Computed values

quartz (silica) in P3₂21, (0001) face, 9.1 Å thick film
functional: GGA-PBEsol
electron affinity: 4.69 eV
experimental value: SiO2 (amorphous): electron affinity = 0.9 eV (300 K, approximate)

Sn₂GeSiO₈ in Cmm2, neutral Si on the Ge site, supercell size: 48 atoms
functional: GGA-PBEsol
average outward breathing displacement of the defect's nearest neighbours: -0.079 Å
max. displacement of host atoms: 0.091 Å

TiNbAlC in P-6m2, (11-20) surface, 4.6 Å film
functional: GGA-PBE
DOS within ~0.2 eV of EF: 0.708 states/eV per atom

MgZnO2 in R-3m
functional: LDA
a-axis lattice constant: 2.974 Å
length of lattice vector c: 14.45 Å
ρ_calc: 5.480 g/cm³
avg. NN distance rNN: 2.087 Å
shortest interatomic distance: 2.078 Å

In4GaP5 in Imm2, Se substituting for P (next to 4 In), 10% Se
functional: GGA-PBEsol
theoretical maximum gap around the Fermi energy: 0.494 eV
theoretical gap between the highest occupied and lowest unoccupied levels: 0.000 eV
experimental value: undoped Ga0.2In0.8P (alloy, F-43m): band gap = 1.54 eV (single crystal, 300 K, direct, absorption)

platinum disulfide in P3̄m1, atomically thin sheet, 5 monolayers
functional: PBE+D3(BJ)
hole conductivity effective mass (directional harmonic mean): 1.563 mₑ

BiAsF₁₀ in P4/m
functional: PBE+D3(BJ)
modulus of rigidity (Hill average): 11.79 GPa
Hill Young's modulus EH: 28.71 GPa
maximum zone-centre vibrational frequency of the computational cell: 737.9 1/cm
polycrystalline Poisson's ratio ν (Hill average): 0.217

ZnSiCS, (112̄0)-oriented film, approximately 8 Å thick, indexed in the ordered unit cell, with Se on the outermost S sites
functional: GGA-PBE
VBM depth below vacuum: 4.71 eV

Ta2MoCN2 in Amm2, (010) surface, 13.6 Å film
functional: r²SCAN
DOS within ~0.2 eV of EF: 0.391 states/eV per atom

Nb₃As in Pm3̄n, substitutional Ge on the As site, dopant: Ge, 12.5%
functional: rev-vdW-DF2
DOS within ~0.4 eV of EF: 0.798 states/eV per atom

WMoSi₄ in Cmmm, (010) face, 3.9 Å thick film
functional: AM05
work function Φ: 4.39 eV

HgZnSeTe in R3m, substitutional In on the Zn site, substitution level 1/7
functional: PW91
remark: doubtful: the moment doesn't fit the electron count, so bands are partly filled on this k-mesh
net μ_spin per cell: 0.579 μB
highest spin moment of any atom: 0.146 μB

zinc-blende AlP in F-43m, (110) surface, 3.8 Å film
functional: HSE
electron affinity: 3.51 eV

Li2NbBiO6 in R-3, (11-20) surface, 7.8 Å film
functional: GGA-PBEsol
electron affinity: 6.03 eV

ScCdInO₄ in R3m, (112̄0) face, 3.5 Å thick film
functional: GGA-PBE
electron affinity: 4.16 eV

Si₂GeC in P4̄m2
functional: GFN1-xTB (tight binding)
volume: 16.3 Å^3/atom